Simulation summary

| formula | space group | case | theory | remark | result |
|---|---|---|---|---|---|
| BaCuZr | P4/nmm | cell parameters taken from BaZrPt | r2SCAN | doubtful | ħω_p,c 2.032 eV |
| Y2Ni2Te | P-6m2 | - | r2SCAN | doubtful: two programs disagree under PBEsol | ħω_p,c 1.214 eV |
| ZnZr | P4/nmm | - | r2SCAN | doubtful | ħω_p,c 3.150 eV |
| HfAu2Zn | P4/mmm | - | r2SCAN | doubtful | ħω_p,c 5.476 eV |
| AuCuGe2La2 | P-6m2 | - | PBEsol | doubtful: two programs disagree under PBEsol | ħω_p,c 0.770 eV |
| TiAu2Zn | P4/mmm | - | PBEsol | doubtful | ħω_p,c 5.258 eV |
| HfN2Zr | R-3m | cell parameters taken from YHfN2 | r2SCAN | doubtful: two programs disagree under PBEsol | ħω_p,c 5.936 eV |
| Y2Ru3Ni | R-3m | - | PBEsol | doubtful: two programs disagree under PBEsol | ħω_p,c 1.557 eV; ρ × λ parallel to the c axis 76.78 10⁻¹⁶ Ω m² |
| Ru2Al3 | P-3m1 | - | r2SCAN | doubtful | ħω_p,c 3.159 eV |
| PtRh2 | P-3m1 | cell parameters taken from PtPd2 | r2SCAN | doubtful | ħω_p,c 7.077 eV |
| Ag2CuNb | P4/mmm | - | PBEsol | - | ħω_p,c 2.128 eV; ρ × λ (directional average) 11.32 10⁻¹⁶ Ω m²; in-plane ρλ product 8.680 10⁻¹⁶ Ω m²; ρ × λ parallel to the c axis 28.82 10⁻¹⁶ Ω m² |
| Ag2GaTi3 | P4/mmm | - | PBEsol | doubtful | ħω_p,c 2.478 eV |